DFT results

crystal	space group	system	method	remark	result
breakdown of W(CH3)(CH) already adsorbed on tungsten (110) into W(CH)* and CH3*	-	-	optB88-vdW//rev-vdW-DF2	this method puts whole depositions too far uphill	ΔE of reaction with adsorbates at infinite separation 0.20 eV
monoclinic ZrO2	P21/c	Cl on O's site next to Ta on Zr's site, charge 0, spin 1, on the O site with 3 Zr at a mean 2.09 Å, about C1 symmetry, nucleus: O with 3 Zr at 2.15 to 2.21 Å and 1 Ta at 2.16 Å, 2.16 Å from the atom with the most spin	r2SCAN on HSE06 geometries	-	net unpaired spin inside the atomic Voronoi polyhedron 0.081 electrons